bare a-InGaZnO₄ surface, surface Zn atom (bonded to 3 O, and to O of the adsorbate; 1.6 Å below the adsorbate-free surface's top heavy atom) beside intact adsorbed Si(OEt)4, θ = 0.86 nm⁻²; HSE06 ΔSCF on r2SCAN+rVV10 geometries (remark: its lab check passed, but had no case like this; one small patch, and a learned potential made the glass; at best metastable, as a reacted form is lower); Zn 2p3/2 binding energy shift relative to the substrate peak 0.18 eV